## CdPSe3 on BiTeBr
r2SCAN+rVV10 with HSE06 band edges results
ΔE_c (CdPSe3 relative to BiTeBr): 1.826 eV

## ZnMoN2 [P63mc], holes
HSE06 + SOC results
peak thermoelectric power factor per relaxation time at 900 K: 16 ×10¹⁰ W/(m K² s)

## tetragonal Bi2O2Se (112) on a hexagonal InGaO3 (0001) substrate
r2SCAN+rVV10 with HSE06 band edges results
remark: this method missed its lab check
ΔE_c (Bi2O2Se relative to InGaO3): -0.49 eV

## SrCuSi4O10 [P4/ncc], T/K = 300
r2SCAN meta-GGA results
50% quantile of the κ_L-weighted phonon frequency distribution: 97 cm^-1

## Na2Ti6O13 [C2/m], on the r2SCAN structure
evGW0 results
computed minimum direct energy gap: 5.17 eV
experiment: band gap = 3.5 eV (powder)

## Au2InTe4 [I41/amd]
r2SCAN+rVV10 results
V_zz at the Au nucleus: 20.8 ×10²¹ V/m²
asymmetry parameter of the electric field gradient at Au: 0.12
magnitude of e²qQ/h at the Au site: 275 MHz
highest Au NQR frequency: 138 MHz

## PtAuAl4 [P4/mmm], 197Au Mössbauer spectrum
r2SCAN meta-GGA results
Au quadrupole splitting: -0.46 mm/s
V_zz at the Au nucleus: -4.38 ×10²¹ V/m²
asymmetry parameter of the electric field gradient at Au: 0.00

## gamma-GaSe [R3m]
r2SCAN + SOC results
conductivity-to-relaxation-time ratio (undoped, a direction, 600 K): 3.8e-06 ×10¹⁸ per Ω m s
σ_c/τ (undoped, 600 K): 8.2e-06 ×10¹⁸ per Ω m s
σ_c/τ (undoped, 900 K): 0.0017 ×10¹⁸ per Ω m s

## Hf2CoP2 [P63/mmc]
r2SCAN + SOC results
m_orb(Co) for M ∥ a: 0.068 μB

## MnAu4 [C2/m]
r2SCAN + SOC results
MCA constant: 0.11 MJ/m³
magneto-crystalline anisotropy energy E_MCA: 0.062 meV per magnetic atom
anisotropy field B_a: 0.49 T
hardness parameter κ: 0.64
theoretical limit of the magnetic energy product (BH)_max: 70 kJ/m³
experiment: MnAu4 (I4/m): magnetic anisotropy constant = 0.3 MJ/m³ (uniaxial constant Ku, extrapolated to 0 K, torque magnetometry)

## K6HgSe4 [P63mc]
r2SCAN+rVV10 results
V_zz at the Hg nucleus: 2.35 ×10²¹ V/m²
asymmetry parameter of the electric field gradient at Hg: 0.00
magnitude of e²qQ/h at the Hg site: 22.0 MHz
highest Hg NQR frequency: 11.0 MHz

## HgPdP2O7 [C2/c]
r2SCAN meta-GGA results
V_zz at the Hg nucleus: -49.0 ×10²¹ V/m²
asymmetry parameter of the electric field gradient at Hg: 0.80
magnitude of e²qQ/h at the Hg site: 459 MHz
highest Hg NQR frequency: 253 MHz

## molybdenite (MoS2) [P63/mmc], Ti-on-Mo substitution (Ti_Mo), in the growth limit that most favours this defect
r2SCAN+rVV10 with HSE06 band edges results
formation energy in the -1 charge state with the Fermi level at the valence band maximum: 1.40 eV
formation energy in the -2 charge state with the Fermi level at the valence band maximum: 2.21 eV

## P-62m Pd2Si(10-10) on Fm-3m Th(111)
r2SCAN+rVV10 results
minimum interfacial distance: 2.96 Å

## C8H5F [P21/c]
r2SCAN+rVV10 results
mean Bader effective charge Q_B of H: 0.09 e

## Pd7Ag4Au [P-1]
r2SCAN meta-GGA results
V_zz at the Au nucleus: 3.54 ×10²¹ V/m²
asymmetry parameter of the electric field gradient at Au: 0.43
magnitude of e²qQ/h at the Au site: 46.9 MHz
highest Au NQR frequency: 24.1 MHz

## Mg2In9Ga [P4/mmm]
r2SCAN meta-GGA results
energy above the convex hull: 48 meV atom⁻¹

## LaScZrIr2 [I-4m2]
r2SCAN meta-GGA results
V_zz at the Ir nucleus: -26.5 ×10²¹ V/m²
asymmetry parameter of the electric field gradient at Ir: 0.01
magnitude of e²qQ/h at the Ir site: 523 MHz
highest Ir NQR frequency: 262 MHz

## Ti2PtZn2 [I4/mmm]
r2SCAN meta-GGA results
V_zz at the Pt nucleus: -12.8 ×10²¹ V/m²
asymmetry parameter of the electric field gradient at Pt: 0.00

## Tb3ONSe2 [C2/m], Se vacancy, site 4i at 0.37 0 0.53, in the growth that favours it most
r2SCAN with HSE06 band edges results
remark: further charges may be stable
energy of defect formation with the Fermi level at the gap centre: 0.91 eV

## SrSn3Te4 [P4/mmm], electrons
HSE06 + SOC results
maximum power factor divided by relaxation time at 600 K with a Seebeck coefficient magnitude of at least 100 μV/K: 53 ×10¹⁰ W/(m K² s)

## PdGeS3 [C2/m]
r2SCAN + SOC results
remark: The undoped crystal's own electrons and holes change the coefficient by 10 μV/K or more up to 10¹⁸ per cm³ at 900 K, and the second set's often at heavier doping and lower temperature too. Those values hang on the gap, and on giving electrons and holes the same relaxation time. r2SCAN usually makes a gap too narrow. HSE06 gives these bands a gap of 2.22 eV
relaxation-time-normalized electrical conductivity of the undoped crystal at 600 K: 2e-05 ×10¹⁸ per Ω m s

## La3Pt2Zn2Ge4 [Immm]
r2SCAN meta-GGA results
V_zz at the Pt nucleus: 39.1 ×10²¹ V/m²
asymmetry parameter of the electric field gradient at Pt: 0.20

## La2IrAuZn4 [Amm2]
r2SCAN meta-GGA results
magnitude of e²qQ/h at the Au site: 383 MHz
highest Au NQR frequency: 192 MHz

## Cmcm InPO4(011) on Fm-3m RbI(100)
r2SCAN+rVV10 results
work of separation: 0.43 J m⁻²

## NbV2Sn [P4/mmm]
r2SCAN + SOC results
MCA constant: 0.10 MJ/m³
magneto-crystalline anisotropy energy E_MCA: 0.021 meV per magnetic atom

## HgSiTe3 [C2/m]
r2SCAN+rVV10 results
V_zz at the Hg nucleus: 14.4 ×10²¹ V/m²
asymmetry parameter of the electric field gradient at Hg: 0.16
magnitude of e²qQ/h at the Hg site: 135 MHz
highest Hg NQR frequency: 67.8 MHz
V_zz at the Si nucleus: -0.53 ×10²¹ V/m²
asymmetry parameter of the electric field gradient at Si: 0.26

## Fe4CoNi [C2/m]
r2SCAN + SOC results
Co orbital moment for magnetization along [201]: 0.064 μB

## NH4CoCl3 [P1]
r2SCAN+U+rVV10 results
energy above the convex hull: 1 meV atom⁻¹
ρ_calc: 2.46 g/cm^3

## Ca3BN3 [P4/mmm], O-on-N substitution (O_N), Wyckoff 1c, x = 0.5, y = 0.5, z = 0, in the chemical potential limit that most favors the defect
r2SCAN with HSE06 band edges results
energy of defect formation with the Fermi level at the gap centre: -0.58 eV

## Ru4Al3B2 [P4/mmm], electrons
HSE06 + SOC results
thermopower at 900 K for a doping level of 1e+18 cm⁻³: 3 μV/K
thermopower at 900 K for a doping level of 1e+19 cm⁻³: 3 μV/K
thermopower at 900 K for a doping level of 1e+20 cm⁻³: 3 μV/K
thermopower at 900 K for a doping level of 1e+21 cm⁻³: 3 μV/K

## TiC2N6H12F6 [C2/m]
r2SCAN+rVV10 results
single-axis rms displacement u_rms (Ti, 0 K): 0.049 Å
single-axis rms displacement u_rms (C, 0 K): 0.065 Å
single-axis rms displacement u_rms (N, 0 K): 0.079 Å
single-axis rms displacement u_rms (H, 0 K): 0.144 Å
single-axis rms displacement u_rms (F, 0 K): 0.075 Å